{"formula": "low quartz (silicon dioxide)", "case": "Cu at an interstitial site complexed with a substitutional C impurity at the O site (Cu_i–C_O), charge +1, spin 1, about C1 symmetry, nucleus: Cu with 1 C at 1.90 Å and 3 O at 2.05 to 2.11 Å, part of the defect, 1.9 Å from the atom with the most spin", "xc": "r2SCAN on HSE06 geometries", "remark": "transition-metal guests' couplings missed their lab check; the ground state is unsure; much of the isotropic part may be the PAW potential's error; the orbital term is left out, and may be large", "A_iso(⁶³Cu) [MHz]": 261}
{"formula": "baddeleyite (zirconium oxide)", "case": "substitutional C impurity at the Zr site (C_Zr), neutral, C relaxed off the site, like an interstitial beside a vacancy", "xc": "DFT-HSE06", "on-site force constant of C along the softest direction [eV/Å²]": 25.1, "on-site IFC of C (intermediate axis) [eV/Å²]": 67.4, "C self-force constant along the stiffest principal axis [eV/Å²]": 82.4}
{"formula": "Heusler ScPd2In", "case": "r2SCAN structure", "xc": "r2SCAN + SOC", "remark": "the lattice has imaginary phonons at 295 K in one or more functionals", "ballistic-limit conductance per cross-sectional area, current crossing the (001) plane [×10¹⁵ S/m²]": 0.690, "ballistic-limit conductance per cross-sectional area, current crossing the (110) plane [×10¹⁵ S/m²]": 0.751, "ballistic-limit conductance per cross-sectional area, current crossing the (111) plane [×10¹⁵ S/m²]": 0.800}
{"formula": "the reaction WO2Cl* → WOCl* + O* on Si-terminated tetragonal WSi2(112)", "xc": "r2SCAN+rVV10//rev-vdW-DF2", "remark": "the same calculation in rev-vdW-DF2 missed its lab check; the saddle has no imaginary mode on a rigid slab", "activation energy (Ea) relative to the adsorbed reactant state [eV]": 1.34}
{"formula": "HZO", "sg": "Pc", "case": "substitutional Pt impurity at the Hf site (Pt_Hf), net spin 0 μB at charge -2 and 1 μB at charge -3, in a metastable form at charge -2", "xc": "DFT-HSE06", "remark": "it has rearranged away from the named sites; one charge is never the lowest (negative U); such values missed their lab check", "reorganisation energy λ for q = -2, starting at the q = -3 equilibrium geometry [eV]": 1.78, "Huang–Rhys S of the final charge state -2 after a vertical transition at the geometry of charge state -3": 41, "effective vibrational energy ħΩ of the charge -2 state along the -2/-3 configuration coordinate [meV]": 39, "reorganisation energy λ for q = -3, starting at the q = -2 equilibrium geometry [eV]": 1.69, "Huang–Rhys S of the final charge state -3 after a vertical transition at the geometry of charge state -2": 56, "effective vibrational energy ħΩ of the charge -3 state along the -2/-3 configuration coordinate [meV]": 27}
{"formula": "adsorbed Mo(CH3)F5 on Mo(111)", "xc": "rev-vdW-DF2", "remark": "this method missed its lab check", "E_form using solid Mo and CH4, HF and H2 gases as references [eV]": -4.56}
{"formula": "an isolated pair of neutral Ba and Pt atoms", "case": "lowest electronic state found, head-on collision, by centre-of-mass energy", "xc": "scalar-relativistic CCSD(T)", "remark": "not checked against measurements; lacks spin-orbit coupling, which matters here", "distance of closest approach r0 at E = 1 eV [angstrom]": 1.884, "distance of closest approach r0 at E = 3 eV [angstrom]": 1.827, "distance of closest approach r0 at E = 10 eV [angstrom]": 1.694, "distance of closest approach r0 at E = 30 eV [angstrom]": 1.510, "distance of closest approach r0 at E = 100 eV [angstrom]": 1.263}
{"formula": "amorphous indium gallium zinc oxide with an atomic ratio of In:Ga:Zn = 4:1:1", "case": "Zn atom (with a share of the trapped electrons; neighbours O at 1.94, 1.98 and 2.02 Å; nearest metal In at 2.80 Å; 2.51 Å from the defect) at interstitial H (charge -1; as a hydroxyl; nearest metals In at 2.3 Å, Zn at 2.4 Å, In at 2.5 Å, Zn at 2.5 Å and In at 2.7 Å)", "xc": "HSE06 on r2SCAN geometries", "remark": "such values missed their lab check; a learned potential made the glass; it may ionize in a larger cell; metals trap two of the electrons, and in HSE06 such forms are almost never as stable as charge +1", "C_Q(⁶⁷Zn) [MHz]": 18.3, "asymmetry parameter of the nuclear quadrupole interaction": 0.12}
{"formula": "gas-phase reaction Mo(cyclo[CH2CHCHCHCHCHCH])(CO)2 + SiH3NHSiH3 → MoH(cyclo[CH2CHCHCHCHCHCH])(N(SiH3)2)(CO)2", "case": "second reactant: a molecular model of an imide bridge; surface modeled: silicon nitride", "xc": "ωB97X-D3(BJ)", "Hirshfeld atomic charge on molybdenum in reactant 1 [e]": 0.37, "separation between the H and N atoms of the second reactant's reacting bond [angstrom]": 1.01, "H–N Mayer bond order in the second reactant (reacting bond)": 0.91}
{"formula": "interstitial H near the interface of amorphous SiO2 on amorphous InGaZnO4 (model 2)", "case": "0.1 Å into the amorphous InGaZnO4 from interface 1, bonded to 1 O at charge +1, bonded to 1 In + 1 Zn at charge -1, Fermi level at the VBM of amorphous InGaZnO4, against H2 molecules", "xc": "HISS", "remark": "one site in one model; not checked against measurements", "ΔHf (q = +1) [eV]": -3.81, "ΔHf (q = -1) [eV]": 3.84}
{"formula": "abstraction NbBr5(g) + CH3(g) → NbBr4(g) + CH3Br(g)", "xc": "PW6B95-D3(BJ)//ωB97X-D3(BJ)", "remark": "the same calculation in ωB97M-V missed its lab check on transition metals' reaction enthalpies", "H(products) − H(reactants) at 298 K [kJ mol⁻¹]": -85.1}
{"formula": "amorphous indium gallium zinc oxide with an atomic ratio of In:Ga:Zn = 2:1:2", "case": "O atom (neighbours Zn at 1.97 Å (which has 4 O), Zn at 2.04 Å (5 O), In at 2.11 Å (5 O), In at 2.18 Å (6 O)), defect-free, quenched sample 4", "xc": "LAK ΔSCF on r2SCAN geometries", "remark": "not checked against measurements; a learned potential made the glass", "O 1s core-level binding energy shift relative to the O average in the defect-free film [eV]": 0.14}
{"formula": "threefold-coordinated Si atom with one dangling bond and three C neighbours, near the interface between Al2O3 and 4H-SiC(0001)", "case": "0.9 Å into the 4H-SiC from interface 1, the Si face, (0001), of 4H-SiC against Al2O3, total charge 0, reaction: Si• + H2 → Si-H + H", "xc": "r2SCAN+rVV10", "remark": "one path at one site in one model; the end was held apart, and is no minimum; the H2 is bound to the site; the same calculation in HSE06 missed its lab check", "reaction energy ΔEr (EFS − EIS) [eV]": 0.23}
{"formula": "2H-MoSe2 (P63/mmc) with P on 2.08% of the Se sites (6.7×10²⁰ cm⁻³)", "case": "bulk layered crystal, periodic array of neutral dopants, at the undoped r2SCAN+rVV10 lattice, no spin-orbit coupling", "xc": "r2SCAN on r2SCAN+rVV10 geometries", "remark": "not checked against measurements", "Fermi velocity relative to that of the undoped band, corrected for supercell zone folding": 0.96, "retained spectral weight (unfolded band, Fermi surface) [%]": 71, "P contribution to the band at the Fermi level [%]": 6.4, "percentage contribution of the replaced atom to the undoped band at the Fermi level [%]": 0.5}
{"formula": "gallium and niobium co-doped ZrO2, monoclinic P21/c polymorph, 12.5% and 12.5% of cation sites respectively", "case": "stress-free, one quasi-random Zr24Ga4Nb4O64 cell", "xc": "r2SCAN+rVV10", "volumetric mass density [g cm⁻³]": 5.853, "effective IR-active phonon frequency [cm-1]": 333}
{"formula": "the gas-phase reaction Fe(cod)(CO)3 → Fe(CO)3 + cod", "case": "cod: 1,5-cyclooctadiene", "xc": "ωB97M(2)//PBE0-D3(BJ)", "remark": "not checked against measurements; far from the other functionals", "bond dissociation energy at 298 K (as an enthalpy) [kJ mol⁻¹]": 375.0}
{"formula": "gas-phase reaction PbCl2 → PbCl + Cl", "xc": "CCSD(T)//PBE0-D3(BJ)", "remark": "spin-orbit coupling is treated only roughly", "bond dissociation energy at 298 K (as an enthalpy) [kJ mol⁻¹]": 319.2}
{"formula": "ruthenium metal", "sg": "P63/mmc", "case": "Cr replacing Ru at the coherent twin interface with (10-11) twin plane", "xc": "RPBE on r2SCAN geometries", "remark": "not checked against measurements; this method finds another magnetic state", "E_seg at the tighter in-plane site of the fault, negative for binding [eV]": -0.239}
{"formula": "O at the coincidence interface of Ru(0001) with Si-terminated 3C-SiC(111)", "case": "one solute atom per 0.76 nm², matched at 4:3 surface cells, rotated by 30°, SiC strained by 1.4% and 1.4%", "xc": "DFT-r2SCAN", "remark": "not checked against measurements; an idealized interface, with no sites tried inside the SiC", "impurity segregation energy at the preferred site with respect to an interstitial position in bulk Ru (negative = exothermic) [eV]": -2.77}
{"formula": "an isolated pair of neutral Fe and Kr atoms", "case": "lowest electronic state found, spin-unrestricted", "xc": "scalar-relativistic r2SCAN", "net number of unpaired electrons at 0.6 Å": 0.00, "net number of unpaired electrons at 0.7 Å": 0.00, "net number of unpaired electrons at 0.8 Å": 0.00, "net number of unpaired electrons at 0.9 Å": 0.00, "net number of unpaired electrons at 1 Å": 2, "net number of unpaired electrons at 1.1 Å": 2}
{"formula": "sinoite (disilicon dinitride oxide)", "case": "substitutional P impurity at the Si site complexed with a substitutional B impurity at the Si site (P_Si–B_Si), charge 0, atom: O with 1 P at 1.48 Å, 1.5 Å from the defect", "xc": "PBEsol ΔSCF on r2SCAN geometries", "remark": "such values missed their lab check", "ΔEB(O 1s) relative to the perfect crystal [eV]": -1.48}
{"formula": "a-Al2O3 with 7.2 F atoms/nm²", "case": "etch step *AlF2 + *O + HF(g) + H2O(g) → *AlF2-F + *O-H + H2O(g) (HF splitting its H-F bond over AlF2 and O, with H2O as the proton's relay), at a site with one Al that starts bonded to F at 1.65, F at 1.72, O at 1.79 and O at 1.82 Å, 1.11 nm² cell", "xc": "r2SCAN+rVV10", "remark": "not checked against measurements; one patch of a glass that a learned potential made; one site of one small amorphous model; the surface is metastable, as it has a lower form", "E_coads (both molecules before reaction, negative when bound) [eV]": -2.28}
{"formula": "Zr-doped o-HfO2 (Pca2₁) at 25% of the cation sites, with the dopants layered in successive adjacent cation planes perpendicular to b", "case": "stress-free, Hf24Zr8O64 cell", "xc": "r2SCAN+rVV10", "cell volume per cation [Å^3]": 33.29, "average anion off-centring along the polar direction, relative to the fluorite sites [angstrom]": 0.287}
{"formula": "the aqueous equilibrium [Ce(H2O)9]⁴⁺ + C2H4NO2⁻ ⇌ [Ce(C2H5NO2)(OH)(H2O)5]³⁺ + 3 H2O", "case": "ligand, in any protonation state: glycinate", "xc": "LC-ωPBE-D3(BJ)/SMD//B3LYP-D4 with no outer waters", "remark": "the same calculation in ωB97M-V/SMD missed its lab check; the method's mean absolute error on like measurements is 8.8 log units", "log K for binding at 25 °C": 31.2}
{"formula": "Cu (111), bare", "case": "reaction Hf(NEtMe)4 → C12H31HfN4* + H* (by C-H scission; Hf(NEtMe)4 = tetrakis(ethylmethylamido)hafnium) at a full inhibitor layer of acetylacetone (enol) (bound by Hacac → C5H7O2* + ½ H2; 2.7 per nm²), 1.48 nm² cell, gas at 10 Pa", "xc": "transition-state theory on optB88-vdW//r2SCAN+rVV10", "remark": "not checked against measurements; the inhibitors move aside, over an unknown barrier; with estimated vibrations", "log10(k/s⁻¹) from the adsorbed state at 250 °C": -2.3}
{"formula": "gaseous MoCpH(CO)2", "case": "name: dicarbonyl(cyclopentadienyl)hydridomolybdenum", "xc": "ωB97X-D3(BJ)", "remark": "a ground state's spin is unsure", "zero-point energy EZP [eV]": 2.986}
{"formula": "(0001) I2 stacking fault in random hcp Ru0.667W0.333", "case": "without segregation", "xc": "PBEsol on r2SCAN geometries", "remark": "the same calculation in r2SCAN missed its lab check", "fault energy γ [mJ/m²]": 302}
{"formula": "YAG (yttrium aluminum garnet)", "sg": "Ia-3d", "case": "Ta at an interstitial site (Ta_i), in the growth that favours it most, with chemical potentials relative to the elements of 0 eV for Ta", "xc": "r2SCAN with HSE06 band edges", "remark": "a lower state may be missing; not checked against measurements", "charge-state +2 formation energy (EF at the VB maximum) [eV]": -0.18, "charge-state +1 formation energy (EF at the VB maximum) [eV]": 4.90, "charge-state 0 formation energy (EF at the VB maximum) [eV]": 10.59, "charge-state -1 formation energy (EF at the VB maximum) [eV]": 16.19}
{"formula": "NbNiAs", "sg": "Pnma", "case": "r2SCAN structure, axes b < a < c", "xc": "PBEsol + Boltzmann transport with a constant relaxation time", "remark": "the same calculation in r2SCAN missed its lab check on Hall coefficients for a constant mean free path", "ordinary RH (B ∥ a, B → 0, 295 K) [×10⁻¹⁰ m³/C]": 13.3, "ordinary Hall coefficient R0 at 295 K in a weak field parallel to b (negative for electron-like carriers) [×10⁻¹⁰ m³/C]": 25.2, "RH (ordinary, B → 0, B ∥ c, T = 295 K, negative if electron-like) [×10⁻¹⁰ m³/C]": -19.5, "directionally averaged low-field Hall coefficient R0 at T = 295 K [×10⁻¹⁰ m³/C]": 6.37}
{"formula": "the gas-phase dissociation GaClI2 → GaClI + I", "xc": "PBE0-D3(BJ)//ωB97X-D3(BJ)", "remark": "not checked against measurements", "BDE(0 K) [eV]": 2.82}
{"formula": "OH-terminated amorphous HfO2 (6.7 OH nm⁻²)", "case": "(cyclopentadienyl)tris(dimethylamido)hafnium adsorbed on a full inhibitor layer of butylamine (bound by BuNH2 + OH* → C4H10N* + H2O; 4.2 per nm²), 1.19 nm² cell", "xc": "transition-state theory on r2SCAN+rVV10", "remark": "not checked against measurements; one patch of a glass that a learned potential made; with estimated vibrations", "Arrhenius parameter Ea of molecular desorption at 250 °C [eV]": 0.73, "log10 of the attempt frequency for molecular desorption in s⁻¹ at 250 °C": 19.1, "log10 of the rate coefficient for molecular desorption in s⁻¹ at 150 °C": 10.4, "log10 of the rate coefficient for molecular desorption in s⁻¹ at 250 °C": 12.1}
{"formula": "amorphous indium gallium zinc oxide with an atomic ratio of In:Ga:Zn = 1:1:2", "case": "nearest metal to an H on metal at an O vacancy holding one H (charge -1; with two electrons trapped on metals)", "xc": "LAK on r2SCAN geometries", "remark": "such values missed their lab check; a learned potential made the glass; most sites may ionize in a larger cell; most sites include a lasting rearrangement of the glass; most sites are probably less stable than at charge +1", "mean abs(C_Q) of ⁶⁷Zn for 7 sites with Zn as that atom [MHz]": 23.1, "lowest absolute value of C_Q(⁶⁷Zn) across 7 Zn-occupied sites [MHz]": 15.7, "7-site maximum of the magnitude of C_Q = eQV_zz/h for Zn-67 where the atom in question is Zn [MHz]": 37.9, "1σ scatter of absolute ⁶⁷Zn C_Q values over 7 sites occupied by Zn [MHz]": 7.6}